Calculated properties

| Formula | Case | Method | Remark | Mixing energy relative to isostructural ZrSe2 and ZrS2 sheets [meV per atom] |
|---|---|---|---|---|
| Zr3Se4S2 | sheet | DFT (PBEsol) | doubtful: the cell and its end members may not have kept one structure | -0.293 |
| Zr3Se2S4 | 2D slab | DFT (PBEsol) | doubtful: the cell and its end members may not have kept one structure | -0.178 |
| Zr3SeS5 | 2D slab | DFT (PBE) | doubtful: it includes the strain energy of another functional's geometry | -0.806 |